Calculated properties

crystal  theory  remark  energy of formation from CH4(g) and H2(g) [eV]
cyclo[C(CHCH)CCHCHCHCH] adsorbed on Ru(10-15)  r²SCAN+rVV10//rev-vdW-DF2  the same calculation in rev-vdW-DF2 missed its lab check  6.79